{"compound": "Ir(111) surface with a 1/4 ML (2×2) oxygen overlayer in fcc hollow sites", "system": "C atom (bonded to 3 H and Si; one of 3 alike) of intact adsorbed SiMe3Cl, at a coverage of 0.98/nm²", "method": "r2SCAN ΔSCF on r2SCAN+rVV10 geometries", "remark": "not checked against measurements; at best metastable, as a reacted form is lower; the hole is probably overscreened in this small cell", "core-level C 1s binding-energy shift (relative to C bonded to 3 H and Si in gaseous SiMe3Cl, after adding the adsorbate-free surface's work function) [eV]": -0.36, "final-state (screening) part of the C 1s shift (relative to C bonded to 3 H and Si in gaseous SiMe3Cl, after adding the adsorbate-free surface's work function) [eV]": -1.47}
{"compound": "amorphous SiO2 with 4.1 Si-CH3 per nm²", "system": "C atom (in C2H6Ga; bonded to 3 H and Ga; one of 2 alike) of reacted GaMe3 (split into C2H6Ga (on O) and CH3 (on Si)), coverage 0.69 per nm²", "method": "r2SCAN ΔSCF on r2SCAN+rVV10 geometries", "remark": "not checked against measurements; one small patch, and a learned potential made the glass; other products may be lower", "core-level C 1s binding-energy shift (relative to C bonded to 3 H and Ga in gaseous GaMe3) [eV]": -0.17, "initial-state part of the C 1s shift (relative to C bonded to 3 H and Ga in gaseous GaMe3) [eV]": 0.56, "final-state (screening) part of the C 1s shift (relative to C bonded to 3 H and Ga in gaseous GaMe3) [eV]": -0.73}
{"compound": "uncovered (111) face of rhodium", "system": "C atom (bonded to H and 2 C, and to Rh of the surface; C-C 1.44 to 1.46 Å, C-surface Rh 2.20 Å) of intact adsorbed Ru(EtCp)2, at a coverage of 1.01/nm²", "method": "r2SCAN ΔSCF on r2SCAN+rVV10 geometries", "remark": "not checked against measurements; partly dissociated, with a bond stretched by over 18%", "core-level C 1s binding-energy shift (relative to C bonded to H, 2 C and Ru in gaseous Ru(EtCp)2, 1.43, 1.43 and 2.18 Å from its heavy neighbours, after adding the adsorbate-free surface's work function) [eV]": -0.73, "initial-state part of the C 1s shift (relative to C bonded to H, 2 C and Ru in gaseous Ru(EtCp)2, 1.43, 1.43 and 2.18 Å from its heavy neighbours, after adding the adsorbate-free surface's work function) [eV]": 1.84, "final-state (screening) part of the C 1s shift (relative to C bonded to H, 2 C and Ru in gaseous Ru(EtCp)2, 1.43, 1.43 and 2.18 Å from its heavy neighbours, after adding the adsorbate-free surface's work function) [eV]": -2.57}
{"compound": "hydroxylated α-Al2O3(0001), with 15.3 bridging OH per nm²", "system": "C atom (in C3H7Cl2Si; bonded to 3 H and C) of the adsorbed product of the step O-H* + Si(nPr)Cl3 → O-Si(nPr)Cl2* + HCl, coverage 0.73 per nm²", "method": "HSE06 ΔSCF on r2SCAN+rVV10 geometries", "remark": "not checked against measurements; the product may have lower forms", "core-level C 1s binding-energy shift (relative to C bonded to 3 H and C in gaseous Si(nPr)Cl3) [eV]": -1.74}
{"compound": "uncovered (110) face of molybdenum", "system": "C atom (bonded to O and Co, and to 3 Mo of the surface; one of 2 alike) of intact adsorbed CoCp(CO)2, at a coverage of 0.89/nm²", "method": "r2SCAN ΔSCF on r2SCAN+rVV10 geometries", "remark": "not checked against measurements", "core-level C 1s binding-energy shift (relative to C bonded to O and Co in gaseous CoCp(CO)2, after adding the adsorbate-free surface's work function) [eV]": -3.59, "initial-state part of the C 1s shift (relative to C bonded to O and Co in gaseous CoCp(CO)2, after adding the adsorbate-free surface's work function) [eV]": 0.11, "final-state (screening) part of the C 1s shift (relative to C bonded to O and Co in gaseous CoCp(CO)2, after adding the adsorbate-free surface's work function) [eV]": -3.70}
{"compound": "bare TiN(100)", "system": "C atom (bonded to 2 F and C, and to Ti of the surface; one of 2 alike) of intact adsorbed hexafluorobutadiene, coverage 0.86 per nm²", "method": "PBEsol ΔSCF on r2SCAN+rVV10 geometries", "remark": "not checked against measurements; partly dissociated, with a bond stretched by over 18%; at best metastable, as a reacted form is lower", "core-level C 1s binding-energy shift (relative to C bonded to 2 F and C in gaseous C4F6, after adding the adsorbate-free surface's work function) [eV]": -5.76}
{"compound": "clean monoclinic HfO2(-111) surface", "system": "C atom (in C3H10NSi; bonded to 3 H and Si; one of 3 alike) of reacted SiMe3(NHSiMe3) (split into C3H9Si (on O) and C3H10NSi (on Hf)), at a coverage of 0.76/nm²", "method": "HSE06 ΔSCF on r2SCAN+rVV10 geometries", "remark": "not checked against measurements; other products may be lower", "core-level C 1s binding-energy shift (relative to C bonded to 3 H and Si in gaseous SiMe3(NHSiMe3)) [eV]": -0.50}
{"compound": "uncovered (0001) face of ruthenium", "system": "C atom (in C8H10ORu; bonded to 2 H, C and Ru) of reacted RuCpEt(CO)2 (split into C8H10ORu (on Ru) and CO (on Ru)), at a coverage of 0.99/nm²", "method": "PBEsol ΔSCF on r2SCAN+rVV10 geometries", "remark": "not checked against measurements; other products may be lower", "core-level C 1s binding-energy shift (relative to C bonded to 2 H, C and Ru in gaseous RuCpEt(CO)2, after adding the adsorbate-free surface's work function) [eV]": -0.96}
{"compound": "pristine MgO (100) facet", "system": "C atom (bonded to H and 2 O, and to O of the surface) of intact adsorbed HCOOH, at a coverage of 0.71/nm²", "method": "HSE06 ΔSCF on r2SCAN+rVV10 geometries", "remark": "not checked against measurements; at best metastable, as a reacted form is lower", "core-level C 1s binding-energy shift (relative to C bonded to H and 2 O in gaseous HCOOH) [eV]": -2.57}
{"compound": "amorphous InGaZnO4 with 6.9 OH groups/nm²", "system": "C atom (bonded to 2 H, C and S) of intact adsorbed EtSH, at a coverage of 0.86/nm²", "method": "r2SCAN ΔSCF on r2SCAN+rVV10 geometries", "remark": "not checked against measurements; one small patch, and a learned potential made the glass; the surface is metastable, as it has a lower form", "core-level C 1s binding-energy shift (relative to C bonded to 2 H, C and S in gaseous EtSH) [eV]": -0.75, "initial-state part of the C 1s shift (relative to C bonded to 2 H, C and S in gaseous EtSH) [eV]": 0.60, "final-state (screening) part of the C 1s shift (relative to C bonded to 2 H, C and S in gaseous EtSH) [eV]": -1.35}
{"compound": "bare Si(100), with buckled dimers (p(2×2))", "system": "C atom (in C6H7; bonded to H and 2 C; one of 4 alike) of reacted Pt(MeCp)Me3 (split into C8H13Pt (on Si) and CH3 (on Si)), coverage 0.85 per nm²", "method": "PBEsol ΔSCF on r2SCAN+rVV10 geometries", "remark": "not checked against measurements; other products may be lower; less sure, as electrons probably drifted into a level that the hole pulls down", "core-level C 1s binding-energy shift (relative to C bonded to H, 2 C and Pt in gaseous Pt(MeCp)Me3, 1.43, 1.43 and 2.33 Å from its heavy neighbours) [eV]": -0.75}
{"compound": "NH2- and NH-covered beta-phase Si3N4(0001) (6.0 and 6.0 per nm², respectively)", "system": "C atom (in C8H24N4Ta; bonded to 3 H and N; one of 8 alike) of the adsorbed product of the step N-H* + Ta(NMe2)5 → N-Ta(NMe2)4* + HNMe2, at a coverage of 0.67/nm²", "method": "HSE06 ΔSCF on r2SCAN+rVV10 geometries", "remark": "not checked against measurements; the product may have lower forms", "core-level C 1s binding-energy shift (relative to C bonded to 3 H and N in gaseous Ta(NMe2)5) [eV]": -1.23}
{"compound": "H–Ge(100)(2×1) with one Ge–H bond per dimer atom", "system": "C atom (in C9H24HfN3; bonded to 2 H, N and C; one of 3 alike) of the adsorbed product of the step Ge-H* + Hf(NEtMe)4 → Ge-Hf(NEtMe)3* + HNEtMe, at a coverage of 0.78/nm²", "method": "PBEsol ΔSCF on r2SCAN+rVV10 geometries", "remark": "not checked against measurements; the product may have lower forms", "core-level C 1s binding-energy shift (relative to C bonded to 2 H, N and C in gaseous Hf(NEtMe)4) [eV]": -0.23}
{"compound": "bare β-Ga2O3(010)", "system": "C atom (in C5H7O2; bonded to H and 2 C) of reacted acetylacetone (enol) (split into C5H7O2 (on Ga) and H (on O)), coverage 0.73 per nm²", "method": "PBEsol ΔSCF on r2SCAN+rVV10 geometries", "remark": "not checked against measurements; the surface is metastable, as it has a lower form; other products may be lower", "core-level C 1s binding-energy shift (relative to C bonded to H and 2 C in gaseous Hacac) [eV]": 0.42}
{"compound": "uncovered (0001) face of cobalt", "system": "C atom (in C2H5; bonded to 3 H and C, and to Co of the surface) of reacted EtI (split into C2H5 (on Co) and I (on Co)), at a coverage of 1.19/nm²", "method": "r2SCAN ΔSCF on r2SCAN+rVV10 geometries", "remark": "not checked against measurements; other products may be lower", "core-level C 1s binding-energy shift (relative to C bonded to 3 H and C in gaseous EtI, after adding the adsorbate-free surface's work function) [eV]": -1.36, "initial-state part of the C 1s shift (relative to C bonded to 3 H and C in gaseous EtI, after adding the adsorbate-free surface's work function) [eV]": 1.45, "final-state (screening) part of the C 1s shift (relative to C bonded to 3 H and C in gaseous EtI, after adding the adsorbate-free surface's work function) [eV]": -2.81}
{"compound": "Si0.5Ge0.5(100)-(2×1), with one H on each dimer atom", "system": "C atom (in C5H9O2; bonded to 3 H and C; one of 2 alike) of reacted acetylacetone (enol) (turned into C5H9O2 (with H from the slab, on Si)), coverage 0.82 per nm²", "method": "PBEsol ΔSCF on r2SCAN+rVV10 geometries", "remark": "not checked against measurements; one random arrangement of the alloy; other products may be lower", "core-level C 1s binding-energy shift (relative to C bonded to 3 H and C in gaseous Hacac, 1.49 Å from its heavy neighbour) [eV]": -1.98}
{"compound": "pristine RuAl (110) facet", "system": "C atom (in C10H9Co2O4; bonded to 2 C and 2 Co) of reacted dicobalt hexacarbonyl tert-butylacetylene (split into C10H9Co2O4 (on Al and Ru), 2 × CO (on Ru) and H (on Ru)), at a coverage of 1.00/nm²", "method": "RPBE ΔSCF on r2SCAN+rVV10 geometries", "remark": "not checked against measurements; other products may be lower", "core-level C 1s binding-energy shift (relative to C bonded to 2 C and 2 Co in gaseous CCTBA, after adding the adsorbate-free surface's work function) [eV]": -2.16}
{"compound": "uncovered (111) face of copper", "system": "C atom (in CCl2; bonded to 2 Cl) of reacted CCl4 (split into CCl2 (on Cu) and 2 × Cl (on Cu)), at a coverage of 1.14/nm²", "method": "PBEsol ΔSCF on r2SCAN+rVV10 geometries", "remark": "not checked against measurements; other products may be lower", "core-level C 1s binding-energy shift (relative to C bonded to 4 Cl in gaseous CCl4, after adding the adsorbate-free surface's work function) [eV]": -7.28}
{"compound": "adsorbate-free CoSi2(111) cut to expose an intact Si-Co-Si sandwich layer", "system": "C atom (bonded to 3 H and C) of intact adsorbed acetic acid, at a coverage of 0.91/nm²", "method": "r2SCAN ΔSCF on r2SCAN+rVV10 geometries", "remark": "not checked against measurements; at best metastable, as a reacted form is lower; the hole is probably overscreened in this small cell; a charge-transfer final state, so the main line may lie higher", "core-level C 1s binding-energy shift (relative to C bonded to 3 H and C in gaseous AcOH, after adding the adsorbate-free surface's work function) [eV]": -0.10, "final-state (screening) part of the C 1s shift (relative to C bonded to 3 H and C in gaseous AcOH, after adding the adsorbate-free surface's work function) [eV]": -1.89}
{"compound": "diamond (carbon)", "system": "substitutional As (As_C), charge +1, atom: C with 3 C at 1.52 Å and 1 As at 1.77 Å, 1.8 Å from the defect", "method": "r2SCAN ΔSCF", "remark": "such values missed their lab check; less sure, as charge may have moved towards the hole", "core-level C 1s binding-energy shift (relative to the perfect crystal) [eV]": 0.76, "final-state (screening) part of the C 1s shift (relative to the perfect crystal) [eV]": -0.09}